When a monoclinic ordered Mg0.5Hg0.5S(010) slab (Cm) (8.2-Å-thick slab) is calculated with sX-LDA, the ionisation energy is 6.8 eV.
We ran r2SCAN meta-GGA on triclinic Ba2Ru7O18 (P-1) (remark: doubtful) and found that its formation enthalpy is -1.5 eV/atom.
We ran GGA-PBEsol on a neutral F-site vacancy (V_F) in rhombohedral LiF2H (R-3m) (32-site supercell) (remark: doubtful) and found that its calculated largest gap near EF is 2.933 eV.
When a neutral Sb vacancy (site 1 of 5) in In6AsSb5 (P4mm) (24-atom cell, from the pure elements) is calculated with HSE06 hybrid DFT (remark: doubtful: it includes the strain energy of another functional's geometry), the formation enthalpy is 0.6 eV.
We ran PET-MAD-S 1.6 (machine-learned potential) on a neutral Te-site vacancy (V_Te) (site 1 of 2) in orthorhombic Pb7Se4Te3 (Immm) (28-atom supercell, referenced to the pure elements) and found that its formation enthalpy is 2.3 eV.
When a neutral Se antisite on the S site (Se_S) (site 7 of 7) in trigonal TaSn3S7Se (P3m1) (36-site supercell) is calculated with r2SCAN+D3(BJ), the average outward displacement of the defect's nearest neighbors is 0.035 Å and the largest displacement of a host atom is 0.040 Å.
When a Se-on-Te substitution (Se_Te) (4-fold site) in tetragonal Pt4AgTe8 (I-4m2) (1/16 substitution) is calculated with HSE06 hybrid DFT (remark: doubtful: it includes the strain energy of another functional's geometry), the energy of substitution is 0.0 eV.
When triclinic BeCdSn4Zn2Te8 (P-1) is calculated with r2SCAN meta-GGA, the near-Fermi-level density of states (DOS, window half-width ≈ 0.4 eV) is 0.254 states/eV per atom.
When a Ca-on-Mg substitution (Ca_Mg) in tetragonal MgAs2 (I4122) (1/8 substitution) is calculated with HSE06 hybrid DFT (remark: doubtful: it includes the strain energy of another functional's geometry), the energy of substitution is -0.7 eV.
When a (001)-oriented film of Rb (thickness ≈ 11 Å, In substituted for the outermost Rb) is calculated with GGA-PBEsol, the calculated band-gap energy is 0.0 eV.
When Hg substituting for Al (site 2 of 2) in Ga2AlN3 (Pm) (1 in 8) is calculated with r2SCAN+rVV10, the energy of substitution is 7.3 eV.
When Nb substituting for V in Ti2V2GeSi (P4mm) (1 in 8) is calculated with HSE06 hybrid DFT, the energy of substitution is 0.4 eV.